First-principles data

We ran PBE+D3(BJ) on monoclinic cuprous aluminum tetrachloride in P2/m, monoclinic (+2.4% [100] uniaxial strain, lateral dimensions fixed) (remark: doubtful) and found that its harmonic average of the effective mass of holes over crystal directions is 4.913 m0.

We ran GGA-PBEsol on monoclinic Cd1 Mg3 O8 Zn4 in Pm, monoclinic (sheared by +4.5% between the [001] and [010] axes) (remark: doubtful: the differences between the cells may be largely numerical noise or rounding) and found that its harmonic average of the effective mass of holes over crystal directions is 0.736 m0.

Measurements on unstrained TiO2 (anatase, I41/amd) find a hole mass of 0.8 m_e (298 K). When tetragonal titanium dioxide in P4<sub>2</sub>/mnm, tetragonal (with the lattice vectors of SnO<sub>2</sub>) is calculated with mBJ, the harmonic average of the effective mass of holes over crystal directions is 2.814 m0.

We ran PBE+D3(BJ) on tetragonal Cd1 Mg1 O3 Sn1 in P4mm, tetragonal (under 6 GPa pressure) and found that its harmonic average of the effective mass of holes over crystal directions is 0.637 m0.